Calculated properties

[r2SCAN+rVV10] KRuH2Br8 in C2/m: electron density-of-states effective mass = 2.1 mₑ, effective density of states at the conduction band edge at 300 K = 7.9e+19 per cm³, energy separation to the next conduction band of the same spin = 0.11 eV, m_h = 1.2 mₑ, m_h* (DOS) = 2.7 mₑ, 300 K effective density of valence-band states N_V = 1.1e+20 per cm³
[DFT (r2SCAN)] ordered Ta0.5Nb2.5Ru in I4/mmm: interband imaginary permittivity ε″ at 3 eV = 16, interband imaginary permittivity ε″ at 5 eV = 16
[DFT (r2SCAN)] ScCo in Cmcm: antiferromagnetic ordering temperature = 419 K, magnetic transition temperature (MFA) = 1150 K, Weiss constant θ = 844 K
[r2SCAN+rVV10] Sr6Bi2NS in Fm-3m: crystal density = 5.18 g/cc